Q: What does HSE give for the (001) facet of Nb-Co compound Nb$_{2}$Co$_{7}$ (C2/m, No. 12) (17.5-Å-thick slab) (remark: doubtful: the cells may be in different spin or electronic states, so their differences needn't come from the stated change)?
A: The magnetic moment is 1.23 μ_B/atom.

Task: estimate the r2SCAN+D3(BJ) result for Br$_{4}$I$_{3}$Cl (Imm2, No. 44).
Answer: mean atomic volume 35.1 Å³ per atom

Q: What does DFT-LDA give for Bi$_{3}$TeSe$_{3}$ (P2$_{1}$/m, No. 11)?
A: The D(E) averaged from about 0.4 eV below to about 0.4 eV above E$_{F}$ is 0.341 states/eV per atom.

Task: estimate the HSE result for N incorporated on the O sublattice (site 2 of 6) in tantalum niobium oxide TaNbO$_{5}$ (C2, No. 5) (5% N substitution) (remark: doubtful).
Answer: theoretical width of the largest electronic gap close to E$_{F}$ 1.774 eV

Task: estimate the GGA-PBEsol result for Sr2Rh4Sn3Bi (P-4m2).
Answer: D(E) averaged from about 0.4 eV below to about 0.4 eV above E$_{F}$ 0.594 states/eV per atom

Task: estimate the HSEsol result for the (100) facet of yttrium molybdenum nitride YMoN$_{3}$ (Ama2, No. 40) (11.2-Å-thick slab).
Answer: theoretical VBM–CBM gap 2.49 eV

Task: estimate the HSEsol result for the (100) surface of Ca3HfZr2N6 (C2/m) (14.1 Å film).
Answer: conduction band minimum below the vacuum level 2.39 eV

Q: What does DFT-LDA give for the (110) facet of mercury zinc telluride HgZnTe$_{2}$ (I-42d, No. 122) (13.4-Å-thick slab) (remark: doubtful: it includes the strain energy of another functional's geometry)?
A: The surface energy per unit area is 0.33 J m⁻².

Task: estimate the HSE12 result for the (010) facet of lanthanum nickel silicide La$_{3}$Ni$_{4}$Si$_{2}$ (C2/m, No. 12) (6.0-Å-thick slab).
Answer: D(E) averaged from about 0.2 eV below to about 0.2 eV above E$_{F}$ 0.485 states/eV per atom

Q: What does r2SCAN+rVV10 give for a neutral Ca-site vacancy (14-fold site) in Ca-Ni-Ga compound Ca$_{3}$Ni$_{2}$Ga$_{3}$ (P-1, No. 2) (32-atom simulation cell)?
A: The D(E) averaged from about 0.4 eV below to about 0.4 eV above E$_{F}$ is 0.535 states/eV per atom.

Q: What does HSEsol give for the (11-20) wurtzite CdO surface (7.2-Å-thick slab)?
A: The theoretical VBM–CBM gap is 1.86 eV.
Experimentally, bulk CdO (rocksalt, Fm-3m) has a band gap of 0.84 eV (300 K, indirect).

Q: What does r2SCAN+rVV10 give for the neutral Al self-interstitial in Sc-Co-Al compound Sc$_{2}$CoAl$_{8}$ (P4/mmm, No. 123) (33-atom simulation cell, with respect to the elemental phases)?
A: The E$_{f}$ is 1.50 eV.

Q: What does GGA-PBEsol give for the indium bismuth sulfide InBiS$_{2}$ (R-3m, No. 166)?
A: The mean atomic volume is 25.1 Å³ per atom.

Q: What does r²SCAN give for Ga incorporated on the Ge sublattice in calcium ruthenium germanide Ca$_{3}$Ru$_{4}$Ge$_{4}$ (I-43m, No. 217) (substituted fraction x = 1/12)?
A: The D(E) averaged from about 0.4 eV below to about 0.4 eV above E$_{F}$ is 0.502 states/eV per atom.

Task: estimate the GGA-PBEsol result for Ir incorporated on the Co sublattice in Fe-Co-Ni compound Fe$_{6}$CoNi$_{5}$ (P4/mmm, No. 123) (substituted fraction x = 1/4).
Answer: lattice constant a 3.509 Å, c 10.57 Å, average distance from the dopant site to its 12 nearest neighbors 2.519 Å and relative variation of the volume per atom 0.759 %

Q: What does SOGGA11 give for substitutional Al (14-fold site) in omega-phase Ti (substituted fraction x = 1/36) (remark: doubtful: it includes the strain energy of another functional's geometry)?
A: The substitutional energy is -0.70 eV.